Simulation summary

compound & symmetry & functional & result \\
\hline
orthorhombic LiZr$_{2}$Pt$_{3}$As$_{3}$ & Imm2, orthorhombic & r2SCAN+rVV10 & formation energy per atom -0.95 eV/atom \\
BiF3 & Imm2 & vdW-DF-cx & magnetic moment 0.00 μB/atom \\